DFT results

| compound | case | theory | remark | result |
|---|---|---|---|---|
| CH3C(CH)OH adsorbate on NiAl(100), Al-terminated | - | optB88-vdW//rev-vdW-DF2 | the same calculation in rev-vdW-DF2 missed its lab check; some starts fell apart, so it may be short-lived | E_f [CH4(g)/H2O(g)/H2(g) reference] 1.90 eV |
| oxygen vacancy in 3:1:2 amorphous In-Si-Zn oxide (In:Si:Zn cation ratio) | averaged across sites, EF at the CBM, relative to half the O2 energy | DD-PBE0 | a learned potential made the glass; not checked against measurements; some of its traps are shallow in r2SCAN, and may ionise in a larger cell | defect formation energy, q = 0 3.49 eV |
| CH3O* on O-precovered Rh(111), 11.9 O nm⁻² | 1.01 nm² surface supercell | RPBE//rev-vdW-DF2 | the same calculation in rev-vdW-DF2 missed its lab check on clean surfaces | E_f [CH4(g)/H2O(g)/H2(g) reference] 2.51 eV; change in adsorbate binding energy from the clean surface (positive = weakened, negative = strengthened) 0.83 eV |
| CHC(O)CHC(O)O adsorbed on the Pt(111) surface | - | rev-vdW-DF2 | this method missed its lab check | E_f [CH4(g)/H2O(g)/H2(g) reference] 6.43 eV |
| ScI on (010)-oriented ScSi with a mixed Sc/Si terminating layer (crystal axes chosen so that c < a < b) | - | rev-vdW-DF2 | this method missed its lab check | formation energy w.r.t. Sc(s) + HI(g) + H2(g) -1.71 eV |
| H interstitial at SiO2/polar Al0.25Ga0.75N interfaces | 2.4 Å into the amorphous SiO2 from interface 1, the metal face, (0001), of Al0.25Ga0.75N against SiO2, bonded to 1 O at charge +1, bonded to 1 Al + 1 Si at charge -1, Fermi level at the VBM of Al0.25Ga0.75N, against H2 molecules | DFT-r2SCAN | one site in one model; not checked against measurements | formation energy (q = +1) -1.99 eV |
| O_i near the o-Hf0.5Zr0.5O2(100)/a-SiO2 interface | 0.1 Å into the orthorhombic Hf0.5Zr0.5O2 from interface 1, bonded to 2 Hf + 1 Zr at charge +1, bonded to 1 Hf + 1 Si + 1 Zr at charge -2, Fermi level at the VBM of orthorhombic Hf0.5Zr0.5O2, against O2 molecules | DFT-r2SCAN | one site in one model; the defect moves or rebonds away from this site; not checked against measurements | formation energy (q = +1) -0.09 eV; formation energy (q = 0) 0.88 eV; formation energy (q = -1) 2.60 eV; formation energy (q = -2) 3.41 eV |
| Al(hfac) adsorbed on Al/Cu-terminated η2-CuAl(001) (axes b < c < a) | hfac: hexafluoroacetylacetonate | optB88-vdW//rev-vdW-DF2 | the same calculation in rev-vdW-DF2 missed its lab check | ΔE_form, energy zero set by solid Al and H2O, CH4, HF and H2 gases 5.82 eV |
| near-interfacial H_i defect in a heterostructure of HfO2/SiO2 on Si0.75Ge0.25(001) epitaxially strained to Si | 0.6 Å into the Si0.75Ge0.25 from interface 1, the upper (001) face of Si0.75Ge0.25 against SiO2, bonded to 2 Si at charge +1, bonded to 1 Si at charge -1, Fermi level at the VBM of Si0.75Ge0.25, against H2 molecules | DFT-HSE06 | one site in one model; not checked against measurements | formation energy (q = +1) 0.64 eV; formation energy (q = 0) 1.37 eV |
| SiH3SiHSiH3 adsorbed on Ni-terminated δ-Ni2Si(100) (axes b < a < c) precovered with 2.9 CH2CHCH2 per nm² | 1.05 nm² cell | optB88-vdW//rev-vdW-DF2 | the same calculation in rev-vdW-DF2 missed its lab check on clean surfaces; the layer rearranges into a higher form than its reference, and a lower one may exist; an adsorbate has partly split; an adsorbed state may be short-lived | ΔE_form (ref. SiH4(g) and H2(g)) -1.54 eV |
| an O vacancy near the interface of HfO2 on In-terminated InP(001) | 2.1 Å into the amorphous HfO2 from interface 1, the upper cation-terminated (001) face of InP against HfO2, at a site bonded to 3 Hf, Fermi level at the VBM of InP, against O2 molecules | DFT-HSE06 | one site in one model; includes a wider rearrangement of the stack; the carrier is trapped on other atoms nearby; not converged with the cell's size; not checked against measurements | formation energy (q = 0) 3.98 eV |
| O interstitial in 4:1:1 (In:Ga:Zn) amorphous In-Ga-Zn oxide | at a site where it rests at charge 0 as a peroxide ion, with O bonded to Ga at 1.94 Å, Zn at 2.11 Å, In at 2.47 Å, and O bonded to In at 2.25 Å, In at 2.29 Å, Fermi level at the conduction band minimum, against ½O2 | DD-PBE0 | a learned potential made the glass; not checked against measurements, and a related check on crystals missed; a single hole may be bound too weakly; one site in one model | defect formation energy, q = -1 -0.12 eV |
| cyclo[CH(SiH)CHCHCHCH] on the Mo/Si-terminated tetragonal MoSi2(110) surface | - | optB88-vdW//rev-vdW-DF2 | the same calculation in rev-vdW-DF2 missed its lab check | E_f [SiH4(g)/CH4(g)/H2(g) reference] 4.23 eV |
| adsorbed CH3CH2O on a molybdenum (110) surface already covered with 1.7 ethylbenzene molecules per square nanometer | 1.75 nm² cell, PhEt: ethylbenzene | RPBE//rev-vdW-DF2 | the same calculation in rev-vdW-DF2 missed its lab check on clean surfaces; the search may have missed a lower arrangement of the layer | E_f [CH4(g)/H2O(g)/H2(g) reference] 1.32 eV |
| adsorbed SiH2CH3 on the mixed Ru/Si-terminated (110) surface of CsCl-type RuSi with a precoverage of 7.2 Cl atoms per nm² | 0.97 nm² surface supercell | optB88-vdW//rev-vdW-DF2 | the same calculation in rev-vdW-DF2 missed its lab check on clean surfaces; the surface itself rearranges | E_f [CH4(g)/SiH4(g)/H2(g) reference] -0.54 eV; change in adsorbate binding energy from the clean surface (positive = weakened, negative = strengthened) 0.50 eV |
| atomic H on Si-terminated Mo3Si(110) with 17.7 H per nm² preadsorbed | 1.35 nm² surface supercell | rev-vdW-DF2 | this method missed its lab check on clean surfaces; the layer rearranges into a higher form than its reference, and a lower one may exist; an adsorbed state may be short-lived; the search may have missed a lower arrangement of the layer | formation energy referenced to gas-phase H2 -0.01 eV; change in adsorbate binding energy from the clean surface (positive = weakened, negative = strengthened) 0.08 eV |